DFT results

According to r2SCAN+rVV10, the etch step (*N)2(*NH)GaBr → the surface without it + GaBr(g) (GaBr leaving; once the site has reacted with 1 HBr) on clean GaN(10-10) surface (0.99 nm² surface cell) has an outward surface dipole change per cell from before to after the step, with any gas-phase product removed of 0.44 e Å.
At the r2SCAN+rVV10 level, the etch step (*N)2SiF2 + HF(g) + NH3(g) → (*N)SiF3 + *NH + NH3(g) (HF breaking the Si-N back bond, with NH3 as the proton's relay; once the site has reacted with 1 HF; the site also has a dative bond to *NH2) on β-Si3N4(0001) surface with 6.0 F atoms and 6.0 NH groups per nm² (1.50 nm² surface cell) (remark: other bonds change too) shows an outward surface dipole change per cell from before to after the step, with any gas-phase product removed of 0.03 e Å.